Simulation summary

r²SCAN predicts that interstitial F at the coincidence interface of Si-terminated CoSi2(111) with β-Si3N4(0001) (one impurity atom per 0.49 nm², near-coincidence match of 4:1 surface cells, in-plane rotation 0°, misfit accommodated by straining Si3N4 -1.2% and -1.2%) (remark: not checked against measurements; an idealized interface, with no sites tried inside the Si3N4; may not be fully relaxed; the fracture surfaces are metastable) has an E_FS^seg, bulk CoSi2 interstitial site to CoSi2 fracture surface (negative if bound) of -4.42 eV.